DFT results

Q: What does DFT-r2SCAN give for intermetallic NiAu₃In₂ (space group P3̄m1, trigonal)?
A: The density of states within about 0.2 eV of the Fermi level is 0.316 states/eV per atom.

Q: What does r2SCAN+SOC give for HfTaWMo (space group Cmm2)?
A: The density of states within about 0.2 eV of the Fermi level is 0.947 states/eV per atom and the mean Fermi velocity is 4.290 10⁵ m/s.

Q: What does DFT-r2SCAN give for palladium?
A: The density of states within about 0.2 eV of the Fermi level is 2.146 states/eV per atom, the mean Fermi velocity is 2.937 10⁵ m/s, the Drude plasma energy (mean over directions) is 7.278 eV and the resistivity times mean free path, ρλ (mean over directions) is 4.473 10⁻¹⁶ Ω m².
Measurements on it find a plasma energy of 6.5 eV (crystalline, Drude fit).

Task: estimate the r2SCAN+SOC result for Hf₄C₂AsSe (space group P6̄m2, hexagonal).
Answer: density of states within about 0.2 eV of the Fermi level 0.317 states/eV per atom

Task: estimate the r2SCAN+SOC result for Sn₂MoS₂Se₄ (space group P3̄m1, trigonal).
Answer: density of states within about 0.2 eV of the Fermi level 0.214 states/eV per atom, largest spin moment on one atom 1.965 μB and largest orbital moment on one atom, in size 0.067 μB

Task: estimate the DFT-r2SCAN result for intermetallic TaNb₂Co₂Mo (space group Cmmm, orthorhombic) (lattice parameters set to TaNb₂W₂Mo values).
Answer: density of states within about 0.2 eV of the Fermi level 0.766 states/eV per atom, spin polarisation near the Fermi level -13.58 % and largest spin moment on one atom 1.913 μB

Q: What does HSE12s give for intermetallic Ba₂SrMg (space group P4/mmm, tetragonal)?
A: The density of states within about 0.2 eV of the Fermi level is 1.183 states/eV per atom and the mean Fermi velocity is 2.022 10⁵ m/s.

Task: estimate the DFT-HSE06 result for intermetallic Li₂MgIn (space group Fm3̄m, cubic).
Answer: density of states within about 0.2 eV of the Fermi level 0.259 states/eV per atom and mean Fermi velocity 11.73 10⁵ m/s

Task: estimate the rMS-RPBEl result for Pt4Cu3 (space group R3).
Answer: density of states within about 0.2 eV of the Fermi level 0.804 states/eV per atom

Task: estimate the BEEF-vdW result for CuSn₂Sb (copper tin antimonide) (space group R3m, rhombohedral).
Answer: density of states within about 0.2 eV of the Fermi level 0.490 states/eV per atom

Q: What does LAK give for Hf₃TiC₄ (hafnium titanium carbide) (space group Pmmm, orthorhombic)?
A: The density of states within about 0.2 eV of the Fermi level is 0.113 states/eV per atom.

Q: What does DFT-HSE06 give for Ta₂GaC MAX phase (+2.4% [11̄00] uniaxial strain, lateral dimensions fixed)?
A: The density of states within about 0.2 eV of the Fermi level is 0.325 states/eV per atom, the energy relative to the unstrained cell is 9.399 meV/atom and the uniaxial stress, positive in tension is 8.186 GPa.

Task: estimate the HSE03 result for intermetallic TaNiGa (space group P6̄2m, hexagonal).
Answer: density of states within about 0.2 eV of the Fermi level 0.294 states/eV per atom

Task: estimate the DFT-HSE06 result for intermetallic TiNbV₄ (space group F4̄3m, cubic) (lattice parameters set to TiNbCr₄ values).
Answer: density of states within about 0.2 eV of the Fermi level 1.310 states/eV per atom

Q: What does DFT-HSE06 give for intermetallic BaAl₂Ga₂ (space group I4/mmm, tetragonal) (lattice parameters set to BaAl₂Sn₂ values) (remark: doubtful: it relaxed to a cell whose proportions differ from the given one's by over 8%)?
A: The density of states within about 0.2 eV of the Fermi level is 0.488 states/eV per atom.

Q: What does DFT-r2SCAN give for intermetallic TaFeNiAl (space group F4̄3m, cubic) (lattice parameters set to TaFeIrAl values)?
A: The density of states within about 0.2 eV of the Fermi level is 0.251 states/eV per atom, the mean Fermi velocity is 3.375 10⁵ m/s, the spin polarisation near the Fermi level is 70.98 % and the largest spin moment on one atom is 1.606 μB.

Task: estimate the DFT-r2SCAN result for Y3Fe2Zn (space group P4/mmm) (remark: doubtful: it relaxed to a cell whose proportions differ from the given one's by over 8%).
Answer: density of states within about 0.2 eV of the Fermi level 0.945 states/eV per atom, spin polarisation near the Fermi level -27.16 % and largest spin moment on one atom 2.778 μB

Task: estimate the DFT-HSE06 result for Au2AgPdIn2 (space group C2) (remark: doubtful: the cells may differ in a second way, such as a distortion that only some of them made, so their differences needn't come from the stated change).
Answer: density of states within about 0.2 eV of the Fermi level 0.218 states/eV per atom

Q: What does DFT-HSE06 give for Y₂SnSe (yttrium tin selenide) (space group R3̄m, rhombohedral)?
A: The density of states within about 0.2 eV of the Fermi level is 0.301 states/eV per atom and the mean Fermi velocity is 5.398 10⁵ m/s.

Task: estimate the mBEEF result for intermetallic SrAu₂Ga (space group R3̄m, rhombohedral).
Answer: density of states within about 0.2 eV of the Fermi level 0.371 states/eV per atom and mean Fermi velocity 8.794 10⁵ m/s

Q: What does DFT-PBEsol give for Zr₆PtSi₂ (zirconium platinum silicide) (space group P6̄2m, hexagonal)?
A: The density of states within about 0.2 eV of the Fermi level is 0.997 states/eV per atom, the shear modulus (Hill average) is 61.29 GPa, the Young's modulus (Hill average) is 159.8 GPa, the elastic constant C11 is 220.2 GPa, the elastic constant C12 is 90.77 GPa and the elastic constant C13 is 106.0 GPa.

Q: What does AM05+SOC give for 1T-VSe2 (space group P-3m1) (-2% uniaxial strain along [0001])?
A: The density of states within about 0.2 eV of the Fermi level is 0.632 states/eV per atom, the largest spin moment on one atom is 0.684 μB and the largest orbital moment on one atom, in size is 0.006 μB.

Q: What does WC give for VPd5 (space group Cmmm)?
A: The density of states within about 0.2 eV of the Fermi level is 1.055 states/eV per atom, the spin polarisation near the Fermi level is 34.98 % and the largest spin moment on one atom is 0.755 μB.

Task: estimate the DFT-r2SCAN result for Ga3In2S2 (space group R-3m).
Answer: density of states within about 0.2 eV of the Fermi level 0.302 states/eV per atom